Simulation summary

cubic BaO(100) on top of orthorhombic SiS₂(010) by r2SCAN+rVV10 with HSE06 band edges -> valence offset (film less substrate) 2.63 eV, conduction offset (film less substrate) 1.98 eV
Fm-3m CaF2(110) on Fd-3m Si(110), fit 4 by r2SCAN+rVV10 with HSE06 band edges -> valence offset (film less substrate) -6.06 eV, conduction offset (film less substrate) 2.31 eV [measured: the interface of Si with CaF2: conduction band offset 2.3 eV (CaF2's edge is the higher, film, (111) face, XPS)]
Cu(H) alloy at 600 K by DFT (r2SCAN) -> free energy of segregation to grain boundaries -0.212 eV, segregation energy at the deepest site -0.298 eV, volume added per dissolved atom 2.89 Å³
cubic ScAl₃(100)/rock-salt MgO(100) by r2SCAN+rVV10 with HSE06 band edges (remark: this method failed a lab check: a barrier's change between two metals on one substrate) -> electron barrier 1.56 eV, hole barrier 5.13 eV
cubic Li₂S(110) on top of pyroxene-type BiGaO₃(001) by r2SCAN+rVV10 with HSE06 band edges -> valence offset (film less substrate) 0.559 eV, conduction offset (film less substrate) 1.94 eV
Fm-3m PbTe(100) on Fm-3m CdO(100) by r2SCAN+rVV10 with HSE06 band edges -> valence offset (film less substrate) 1.28 eV, conduction offset (film less substrate) 0.790 eV
calcium magnesium nitride (P3̄m1, trigonal) by DFT (r2SCAN) -> volume 13.1 Å³ per atom
cubic Rb₂S(110)/cubic Cu₃TaS₄(110), coincidence cell 2 by r2SCAN+rVV10 -> work of separation 0.992 J/m², shortest distance across 2.12 Å, interface dipole -1.95 eV
junction between GaSb₀.₅₆₂₅As₀.₄₃₇₅ and Ga₀.₈₇₅In₀.₁₂₅As on In₀.₁₂₅Al₀.₈₇₅As(001) by HSE06 + spin-orbit coupling -> electron barrier from the first layer into the second -0.385 eV, hole barrier from the first layer into the second 0.622 eV, calculated first layer's gap 0.786 eV, calculated second layer's gap 1.02 eV
fcc Al(111)/hexagonal CuI(112̄0) by r2SCAN+rVV10 (remark: this method failed a lab check: work of separation) -> work of separation 0.633 J/m²
Ti₄Be₂O (Fd3̄m, cubic) by DFT (r2SCAN) -> bulk modulus 153 GPa
P42/nmc ZrO2(100) on Imma Zn2SnO4(100) [spinel (110)] by r2SCAN+rVV10 with HSE06 band edges -> valence offset (film less substrate) -1.39 eV, conduction offset (film less substrate) 1.49 eV